| Formula | Theory | Valence band lineup (film measured from the substrate) [eV] | Conduction band lineup (film measured from the substrate) [eV] |
|---|---|---|---|
| MgO (100) (Fm-3m)/InGaP2 (001) (P-4m2) [zincblende (100)], fit 2 | r²SCAN+rVV10 with HSE06 band edges | -2.54 | 2.37 |
| GeTe (11-20) (R3m)/CaF2 (111) (Fm-3m) | r²SCAN+rVV10 with HSE06 band edges | 5.53 | -3.26 |
| InGaAs2 (112) (P-4m2) [zincblende (110)]/HgCdTe2 (100) (P-4m2) [zincblende (110)] | r²SCAN+rVV10 with HSE06 band edges | 0.303 | 0.430 |
| SrF2 (111) (Fm-3m)/ZrS3 (001) (P21/m) | r²SCAN+rVV10 with HSE06 band edges | -2.35 | 4.76 |